Simulation summary

Task: estimate the r²SCAN-D4//ωB97X-D3(BJ) result for electron ionization of gaseous SiCl with loss of a neutral chlorine atom to leave Si⁺ + 2e⁻ (remark: not checked against measurements).
Answer: thermochemical threshold Eth(0 K) 12.74 eV

Task: estimate the r²SCAN+rVV10 result for the reaction Si-O + HF → Si-F + H-O of one molecule with one Si-O bond in borosilicate glass with an atomic ratio B:Si = 4:15 (modeled as Si30B8O72) (single typical site: bond length 1.63 Å, Si under attack with 4 O neighbors, departing O with 2 Si neighbors and a bond angle of 126°) (remark: not checked against measurements; the glass is a bond-switching model).
Answer: ΔE(free molecule + empty glass → pre-reaction complex) -0.38 eV